dimerized Si(100) (2×1) with a single Br chemisorbed on every dimer atom, one impact of a neutral 50 eV Ar atom, along the normal, straight-in line passing 0.93 Å from Br (z = +2.1 Å) and 0.70 Å from Si (z = 0), z from the top, slab at 0 K, depth convention positive below the host's highest atom; r2SCAN molecular dynamics (remark: one trajectory, not a mean); gain in potential energy (at 24.2 fs): 14.16 eV; gain in potential energy (at 30.1 fs): 3.24 eV; gain in potential energy (at 47.4 fs): 10.81 eV; gain in potential energy (at 105.5 fs): 24.69 eV; gain in potential energy (at 183.4 fs): 29.61 eV; gain in potential energy (at 255.1 fs): 24.68 eV